Computed values

| Crystal | System | Theory | Remark | log10 of the site-normalized net reaction rate in s⁻¹ at 150 °C, with competing channels neglected | log10 of the site-normalized net reaction rate in s⁻¹ at 250 °C, with competing channels neglected | log10 of the site-normalized net reaction rate in s⁻¹ at 350 °C, with competing channels neglected |
|---|---|---|---|---|---|---|
| amorphous SiO2 with 4.1 OH/nm² | reaction [C2H3O2]* + Ti(NMe2)4 → NMe2* + [C2H3O2]Ti(NMe2)3 (Ti(NMe2)4 = tetrakis(dimethylamido)titanium) at a full inhibitor layer of acetic acid (bound by AcOH + OH* → C2H3O2* + H2O; 3.4 per nm²), 1.45 nm² cell, gas at 10 Pa | transition-state theory on HSE06-D3(BJ)//r2SCAN+rVV10 | not checked against measurements; from a constrained structure, not a true saddle; one patch of a glass that a learned potential made; the separated products may be too high; the slab has a lower form; with estimated vibrations | -8.8 | -8.4 | -8.1 |